DFT results

With r2SCAN+U, we obtain for BaMo2(P2O7)2 (C2/c) a shear modulus of 43.3 GPa, an elastic modulus of 105 GPa, a Poisson coefficient of 0.22, a ρ of 4.03 g/cm3, a bulk modulus of elasticity of 58.3 GPa and an AU of 1.3.